Calculated properties

Within optB86b-vdW, D022 TaAl3 (I4/mmm) is found to have a wavenumber of the lowest-lying optical phonon at the Brillouin zone centre (negative if imaginary) of 158.0 cm⁻¹.